Compound, Space group, Method, Result
monoclinic MoVMg2O6, P2_1/c, r2SCAN, density 4.81 g/cm³; cohesive energy 5.62 eV/atom
monoclinic Bi4Cs2S7, C2/m, r2SCAN, density 5.57 g/cm³; energy above competing phases 49 meV/atom; cohesive energy 3.10 eV/atom
trigonal GdLi2KN2, P-3m1, r2SCAN, density 4.67 g/cm³; energy above competing phases 172 meV/atom; cohesive energy 3.57 eV/atom
CsAgF3, Pm-3m, r2SCAN+rVV10, density 5.84 g/cm³; energy above competing phases -35 meV/atom; cohesive energy 3.44 eV/atom; states at Fermi level 0.29 per eV per atom